Computed values

KHf10Ta20Te10 (space group I4/m) | r²SCAN | volume: 24.5 Å³ per atom
AlGa₂Mn₅ (space group P4/mmm) | r²SCAN | volume: 13.6 Å³ per atom